With r2SCAN+rVV10, we obtain for GaAlWO6 (P-421m) a density of 7.01 g/cm³, an energy above competing phases of 15 meV/atom and a cohesive energy of 6.14 eV/atom.
With r2SCAN meta-GGA, we obtain for Na₃Tb₃ThCl₁₆ (C2, monoclinic) a density of 3.91 g/cm³ and an energy above competing phases of 31 meV/atom.
With r2SCAN meta-GGA, we obtain for Ca₂PtPb (P4/mmm, tetragonal) a density of 7.97 g/cm³, an energy above competing phases of 23 meV/atom, a cohesive energy of 3.97 eV/atom and a states at Fermi level of 0.34 per eV per atom.
With r2SCAN+rVV10, we obtain for CeSbNSe₂ (P4/nmm, tetragonal) a density of 6.29 g/cm³, an energy above competing phases of 59 meV/atom, a cohesive energy of 4.58 eV/atom and a states at Fermi level of 0.01 per eV per atom.
With DFT (PBE), we obtain for CaZrNb2N4 (R-3m) a density of 6.55 g/cm³, an energy above competing phases of 51 meV/atom, a cohesive energy of 6.67 eV/atom and a states at Fermi level of 0.36 per eV per atom.
Calculations on HgZrTe₂ (P-3m1, trigonal) with r2SCAN+rVV10 yield a density of 7.04 g/cm³, an energy above competing phases of 71 meV/atom, a cohesive energy of 3.65 eV/atom and a states at Fermi level of 0.20 per eV per atom.
Experiment gives ThS2 (Pnma) a density of 7.3 g/cm³ (pycnometry) and a cohesive energy of 6.15 eV per atom (heats of formation). Calculations on ThS₂ (Fm-3m, cubic) with r2SCAN+rVV10 yield a density of 6.67 g/cm³, an energy above competing phases of 11 meV/atom and a cohesive energy of 6.52 eV/atom.
Calculations on K₂EuPt₂ (P-3m1, trigonal) with DFT (PBE) yield a density of 6.69 g/cm³, an energy above competing phases of 299 meV/atom, a cohesive energy of 3.24 eV/atom and a states at Fermi level of 0.99 per eV per atom.
With DFT (PBE), we obtain for LaPt₃ (Pm-3m, cubic) a density of 15.82 g/cm³, an energy above competing phases of 115 meV/atom, a cohesive energy of 6.04 eV/atom and a states at Fermi level of 0.66 per eV per atom.
With r2SCAN meta-GGA, we obtain for LaErAl4 (P6/mmm) a density of 5.14 g/cm³, an energy above competing phases of 35 meV/atom and a states at Fermi level of 0.49 per eV per atom.
Calculations on Cs2YbI2Br2 (I4/mmm) with r2SCAN+rVV10 yield a density of 4.69 g/cm³, an energy above competing phases of -16 meV/atom and a cohesive energy of 3.37 eV/atom.
With r2SCAN meta-GGA, we obtain for RbAlMo₂O₈ (P-3m1, trigonal) a density of 3.58 g/cm³, an energy above competing phases of -19 meV/atom and a cohesive energy of 5.64 eV/atom.
With r2SCAN meta-GGA, we obtain for MgCu (Pm-3m, cubic) a density of 4.81 g/cm³, an energy above competing phases of 50 meV/atom, a cohesive energy of 2.86 eV/atom and a states at Fermi level of 0.28 per eV per atom.
Calculations on Pt₂Be (I4/mmm, tetragonal) with DFT (PBE) yield a density of 17.10 g/cm³, an energy above competing phases of -67 meV/atom, a cohesive energy of 5.50 eV/atom and a states at Fermi level of 0.37 per eV per atom.
With DFT (PBE), we obtain for CsZrRh₅As₂ (P4/mmm, tetragonal) a density of 7.99 g/cm³, an energy above competing phases of 34 meV/atom, a cohesive energy of 5.23 eV/atom and a states at Fermi level of 0.65 per eV per atom.
Calculations on ScNiGa₂ (Cmcm, orthorhombic) with r2SCAN meta-GGA yield a density of 6.60 g/cm³, an energy above competing phases of -44 meV/atom, a cohesive energy of 4.28 eV/atom and a states at Fermi level of 0.37 per eV per atom.